| Compound | Case | Functional | Remark | Result |
|---|---|---|---|---|
| nitrogen substituting for oxygen in amorphous InGaZnO₄ | O site, d(Ga–O) = 1.85, 1.86 Å and d(Zn–O) = 2.11 Å in the defect-free cell | HSE06 (relaxed in HSE06) | a learned potential made the glass; not checked against measurements, and a related check on crystals missed; one site in one model | O-vacancy filling reaction energy vs. ½N₂ (q_empty = 0, q_filled = -1, EF at CBM, favorable below zero) 0.25 eV; O-vacancy filling reaction energy vs. ½N₂ (q_empty = +2, q_filled = -1, EF at CBM, favorable below zero) 0.00 eV |
| a-InGaZnO (In:Ga:Zn = 10:1:1) with one O atom replaced by N | threefold O site in the pristine host, with Ga at 1.84 Å and In at 2.04 and 2.14 Å | HSE06 (relaxed in HSE06) | a learned potential made the glass; not checked against measurements, and a related check on crystals missed; one site in one model | O-vacancy filling reaction energy vs. ½N₂ (q_empty = 0, q_filled = -1, EF at CBM, favorable below zero) 0.94 eV; O-vacancy filling reaction energy vs. ½N₂ (q_empty = +2, q_filled = -1, EF at CBM, favorable below zero) 1.00 eV |
| F dopant at the O site of amorphous In-Zn-O with cation ratio In:Zn = 2:1 | O site, originally CN = 4 with r(O–In) = 2.05, 2.10, 2.20, 2.34 Å | HISS | a learned potential made the glass; not checked against measurements; one site in one model | O-vacancy filling reaction energy vs. ½F₂ (q_empty = 0, q_filled = +1, EF at CBM, favorable below zero) -5.48 eV; O-vacancy filling reaction energy vs. ½F₂ (q_empty = +2, q_filled = +1, EF at CBM, favorable below zero) -4.15 eV |
| a-InGaZnO (In:Ga:Zn = 1:1:4) with one O atom replaced by F | threefold O site in the pristine host, with Ga at 1.82 Å and Zn at 1.90 and 1.94 Å | HISS | a learned potential made the glass; not checked against measurements; one site in one model | O-vacancy filling reaction energy vs. ½F₂ (q_empty = 0, q_filled = +1, EF at CBM, favorable below zero) -4.25 eV; O-vacancy filling reaction energy vs. ½F₂ (q_empty = +2, q_filled = +1, EF at CBM, favorable below zero) -5.34 eV |
| fluorine substituting for oxygen in amorphous In₂O₃ | O site, originally CN = 4 with r(O–In) = 2.12, 2.15, 2.17, 2.47 Å | r²SCAN | a learned potential made the glass; not checked against measurements; one site in one model | O-vacancy filling reaction energy vs. ½F₂ (q_empty = 0, q_filled = +1, EF at CBM, favorable below zero) -5.06 eV; O-vacancy filling reaction energy vs. ½F₂ (q_empty = +2, q_filled = +1, EF at CBM, favorable below zero) -3.97 eV |
| a-InGaZnO (In:Ga:Zn = 2:3:1) with one O atom replaced by N | on a host O site, original nearest neighbours Ga (1.94 Å), Ga (2.06 Å), In (2.23 Å) and In (2.37 Å) | HISS | a learned potential made the glass; not checked against measurements, and a related check on crystals missed; one site in one model | O-vacancy filling reaction energy vs. ½N₂ (q_empty = 0, q_filled = -1, EF at CBM, favorable below zero) -1.03 eV; O-vacancy filling reaction energy vs. ½N₂ (q_empty = +2, q_filled = -1, EF at CBM, favorable below zero) -1.60 eV |
| a-InGaZnO (In:Ga:Zn = 1:4:1) with one O atom replaced by N | in place of an O atom that had three Ga nearest neighbors at 1.85, 1.91 and 2.01 Å | HSE06 (relaxed in HSE06) | a learned potential made the glass; not checked against measurements, and a related check on crystals missed; one site in one model | O-vacancy filling reaction energy vs. ½N₂ (q_empty = 0, q_filled = -1, EF at CBM, favorable below zero) -0.33 eV; O-vacancy filling reaction energy vs. ½N₂ (q_empty = +2, q_filled = -1, EF at CBM, favorable below zero) -0.46 eV |
| Cl dopant at the O site of amorphous Ga-Zn-O with cation ratio Ga:Zn = 2:1 | in place of an O atom that had three Ga nearest neighbors at 1.87, 1.90 and 1.94 Å | HSE06 | a learned potential made the glass; not checked against measurements; one site in one model | O-vacancy filling reaction energy vs. ½Cl₂ (q_empty = 0, q_filled = +1, EF at CBM, favorable below zero) -1.19 eV; O-vacancy filling reaction energy vs. ½Cl₂ (q_empty = +2, q_filled = +1, EF at CBM, favorable below zero) -2.51 eV |